Calculations on the (Ga_Si + Si_C) complex in 4H-SiC (most favourable atomic arrangement for each defect charge) with HSE06 (remark: the pair may not be bound; not checked against measurements) yield a lowest eigenvalue of the elastic dipole tensor in charge state -1, with the Fermi level at the VBM (positive for lattice expansion) of 25.1 eV, an elastic dipole P_mid (intermediate eigenvalue, positive for outward expansion of the crystal), charge -1, E_F = VBM of 27.4 eV and a highest elastic dipole principal value for the defect with charge -1, Fermi level at the top of the valence band (expansion positive) of 31.7 eV.

Calculations on the (La_Zr + N_O) complex in Hf1 O4 Zr1 in Pc (atomically ordered alloy, global-minimum geometry for each charge state q) with HSE06 (remark: the supercell may bias an open shell's anisotropy; not checked against measurements) yield a lowest eigenvalue of the elastic dipole tensor in charge state +1, with the Fermi level at the VBM (positive for lattice expansion) of 18.5 eV, an elastic dipole P_mid (intermediate eigenvalue, positive for outward expansion of the crystal), charge +1, E_F = VBM of 22.0 eV and a highest elastic dipole principal value for the defect with charge +1, Fermi level at the top of the valence band (expansion positive) of 30.4 eV.

With r2SCAN, we obtain for the (P_Si + S_O) complex in quartz (SiO2) in P3221 (most favourable atomic arrangement for each defect charge) (remark: not checked against measurements) a lowest eigenvalue of the elastic dipole tensor in charge state -1, with the Fermi level at the VBM (positive for lattice expansion) of 5.0 eV, an elastic dipole P_mid (intermediate eigenvalue, positive for outward expansion of the crystal), charge -1, E_F = VBM of 6.4 eV and a highest elastic dipole principal value for the defect with charge -1, Fermi level at the top of the valence band (expansion positive) of 13.1 eV.

With r2SCAN, we obtain for the (Au_Si + Sn_Si) complex in Si (most favourable atomic arrangement for each defect charge) (remark: the spin is unsure) a minimum principal component of the elastic dipole tensor for q = 0 (positive = expansive) of -0.2 eV, a median of the three elastic dipole tensor eigenvalues for the defect with charge 0 (positive when the crystal tends to expand) of 8.7 eV and an elastic dipole tensor, max. principal value (q = 0, > 0 for expansion) of 16.7 eV.